Calculated properties

## wurtzite GaN with B on 8.33% of the cation sites, (0001) film at +1% biaxial strain, one quasi-random Ga44B4N48 cell, single domain
GGA-PBEsol results
remark: the same calculation in r2SCAN+rVV10 missed its lab check
piezoelectric constant d33,f of a clamped film (along its normal): 2.01 pm/V

## Ce-substituted Pca2₁ ZrO2, 6.25% of cation sites, (001) film at -1% biaxial strain, one quasi-random Zr30Ce2O64 cell, single domain, axis 1 the long one and 3 along the polarization as counted from fluorite
DFT-LDA results
remark: not checked against measurements
piezoelectric constant d33,f of a clamped film (along its normal): -4.20 pm/V

## wurtzite GaN doped with 16.7% Sc on the cation sites, (0001) film at +2% biaxial strain, one quasi-random Ga40Sc8N48 cell, single domain
r²SCAN+rVV10 results
remark: this method missed its lab check
piezoelectric constant d33,f of a clamped film (along its normal): 6.26 pm/V

## Sn-substituted Pca2₁ Hf0.5Zr0.5O2, 6.25% of cation sites, (001) film at 0% biaxial strain, one quasi-random Hf15Zr15Sn2O64 cell, single domain, axis 1 the long one and 3 along the polarization as counted from fluorite
GGA-PBEsol results
remark: not checked against measurements
piezoelectric constant d33,f of a clamped film (along its normal): -4.59 pm/V

## Hf0.5Zr0.5O2 in space group Pca2₁ (No. 29), (001) film at 0% biaxial strain, one quasi-random Hf16Zr16O64 cell, single domain, axis 1 the long one and 3 along the polarization as counted from fluorite
r²SCAN results
remark: not checked against measurements
piezoelectric constant d33,f of a clamped film (along its normal): -3.49 pm/V

## Ti-substituted Pca2₁ ZrO2, 12.5% of cation sites, (111) film at +2% biaxial strain, one quasi-random Zr28Ti4O64 cell, single domain, axis 1 the long one and 3 along the polarization as counted from fluorite
r²SCAN results
remark: not checked against measurements; the polar phase is strongly distorted
piezoelectric constant d33,f of a clamped film (along its normal): -2.07 pm/V

## wurtzite Al0.75Sc0.25N doped with 16.7% La on the cation sites, (0001) film at +3% biaxial strain, one quasi-random Al28Sc12La8N48 cell, single domain
DFT-LDA results
remark: the same calculation in r2SCAN+rVV10 missed its lab check
piezoelectric constant d33,f of a clamped film (along its normal): 20.81 pm/V

## wurtzite GaN with Gd on 16.7% of the cation sites, (0001) film at +3% biaxial strain, one quasi-random Ga40Gd8N48 cell, single domain
r²SCAN+rVV10 results
remark: this method missed its lab check
piezoelectric constant d33,f of a clamped film (along its normal): 6.72 pm/V